Crystal	Space group	Case	Functional	Remark	Result
AlN(0001), with NH2 on three in four of the top Al atoms and NH3 on the rest	-	surface N atom (bonded to 2 H, N and Al; donating an H bond to N; 0.2 Å below the adsorbate-free surface's top heavy atom; one of 2 alike) beside reacted ClF3 (split into ClF2 (with no bond to the surface) and F (on H)), coverage 1.00 per nm²	r2SCAN+rVV10	the slab has an unscreened polarization field; other products may be lower	smallest bonded N–H distance 1.01 Å; longest N-H bond distance 1.23 Å; d_N-N 1.49 Å; length of the N–Al bond 1.95 Å; H-bond distance between its own H and the accepting N atom 2.12 Å
BPSG dielectric containing three boron and two phosphorus atoms per 14 silicon atoms (represented by Si28B6P4O75)	-	reaction Si-O + HBr → Si-Br + H-O of one molecule with one Si-O bond, attack at Si 4-fold coordinated by O, leaving O linked to 1 B and 1 Si with a 140° bond angle, one 1.6 Å bond chosen for low product energy	PBE0-D3(BJ) on r2SCAN+rVV10 geometries	barely checked against measurements; the glass is a bond-switching model; probably about 0.2 eV too low, to judge by coupled cluster on molecules	TS energy (relative to the isolated molecule and bare glass) 1.52 eV; E_act with respect to the molecule's most favorable state next to the bond 1.82 eV
amorphous InGaZnO4 quenched at 270 K/ps	-	O atom (bonded to 2 In, 1 Ga and 1 Zn; 2.87 Å from the defect) at an O vacancy with one H 2.3 Å away (charge -1; as H on metal; the missing O was bonded to 2 In and 2 Zn; the metals nearest to the vacant site are Zn at 1.6 Å, In at 1.8 Å, Zn at 1.9 Å, In at 2.3 Å and Ga at 3.4 Å)	r2SCAN	not checked against measurements; a learned potential made the glass; it may ionize in a larger cell; metals trap two of the electrons, and in HSE06 such forms are almost never as stable as charge +1; without the cell's charged background, about 0.2 eV higher per unit of positive charge; with the core hole its sign may differ	O 1s BE shift (initial state only) vs. mean O BE of the defect-free film 0.14 eV; initial-state oxygen 1s core-electron binding energy minus that of the same atom without the defect 0.06 eV
gaseous Cr(tBu-amd)2(C5H7N2) (C5H7N2 has SMILES Cc1cc(C)[n-]n1)	-	from the P21/c structure with 4 formula units per primitive unit cell	rev-vdW-DF2	-	dipole moment μ 0.68 D; mean r(Cr–N) 2.038 Å
ZrC	Fm-3m	Ge migration by the vacancy mechanism, on C's site, paired with a vacancy of C	PBEsol on r2SCAN geometries	not checked against measurements	vacancy–solute binding energy, positive for attraction 0.13 eV
reaction Mo((CH3)3CN)2Cl2* → Mo((CH3)3CN)2Cl* + Cl* on Mo(110) precovered with 14.3 Zn per nm²	-	1.75 nm² surface supercell	harmonic transition-state theory on RPBE//rev-vdW-DF2	an adsorbed state may be short-lived; may be too fast, as any rise to the separated fragments isn't counted; the reactant is unbound in this method, so this means little	log10 of the forward rate constant in s⁻¹ at 200 °C 12.6; log10 of the forward rate constant in s⁻¹ at 300 °C 12.6; log10 of the forward rate constant in s⁻¹ at 400 °C 12.6
amorphous In-Ga-O with In:Ga = 1:1	-	O atom (bonded to 1 In and 2 Ga; 3.92 Å from the defect) at an O vacancy holding one H (charge -1; as H on metal; the missing O was bonded to 1 In and 3 Ga; nearest metals In at 1.5 Å, Ga at 1.7 Å, Ga at 2.1 Å, Ga at 2.7 Å and Ga at 3.0 Å)	HSE06 on r2SCAN geometries	such values missed their lab check; a learned potential made the glass; metals trap two of the electrons, and in HSE06 such forms are almost never as stable as charge +1; includes a lasting rearrangement of the glass; the sign means little, as η is near 1	C_Q (e²qQ/h) of ¹⁷O 4.43 MHz
hydroxylated hexagonal La2O3(0001) with a surface OH concentration of 10.0 × 10¹⁴ cm⁻²	-	reaction O-H* + O-AlMe(OiPr)* → (O)2Al(OiPr)* + CH4 (later ligand exchange; following O-H* + AlMe2(OiPr) → O-AlMe(OiPr)* + CH4; the grafted Al is bonded to one O and one OH of the surface), surface cell area 1.20 nm²	rev-vdW-DF2//r2SCAN+rVV10	r2SCAN+rVV10 missed its lab check on barriers; may be largely strain	activation energy Ea 1.39 eV; reverse barrier from the adsorbed products 1.65 eV